Computed values

At the r²SCAN level, an O atom (bonded to 2 In and 2 Zn; 3.28 Å from the defect) at interstitial H (charge -1; as H on metal; nearest metals In at 1.9 Å, In at 2.3 Å, Ga at 3.2 Å, In at 3.2 Å and In at 3.3 Å) in low-density amorphous InGaZnO₄ (5.53 g/cm³) (remark: not checked against measurements; a learned potential made the glass; usually not the lowest form at this charge; without the cell's charged background, about 0.2 eV higher per unit of positive charge; with the core hole its sign may differ) shows an initial-state O 1s core-level shift (CLS) from the mean O binding energy in the defect-free film of -0.29 eV and an initial-state chemical shift of the O 1s XPS binding energy from the same atom's defect-free value of -0.15 eV.